formula & symmetry & method & result & experiment \\
\hline
wurtzite BeSe & - & HSE06 & calculated least direct gap 4.99 eV & BeSe (zincblende, F-43m): smallest direct gap 5.5 eV (direct gap at zone centre) \\
MoWSn2Ti2O14 & P-1, no. 2 & HSE06 & calculated least direct gap 3.05 eV; calculated band gap with spin-orbit coupling 3.05 eV & - \\
Nb3VO10 & P21/c & HSE06 & calculated least direct gap 3.10 eV & - \\
Al3ScC3 & Pnma, no. 62 & SCAN & calculated least direct gap 0.58 eV & - \\
CaGe38TcTe8Se32 & P1, no. 1 & HSE06 & calculated least direct gap 1.18 eV & - \\
Y2Te3 & C2/m, no. 12 & HSE06 & calculated least direct gap 1.99 eV; calculated band gap with spin-orbit coupling 1.16 eV & - \\
Ca4HfN4 & I-42m & r2SCANh & calculated least direct gap 2.26 eV; calculated band gap with spin-orbit coupling 1.72 eV; density 3.42 g/cm³; energy above competing phases 323 meV/atom & - \\
MgLiOF & P4/mmm, no. 123 & HSEsol & calculated least direct gap 7.36 eV; density 3.20 g/cm³; energy above competing phases 61 meV/atom & - \\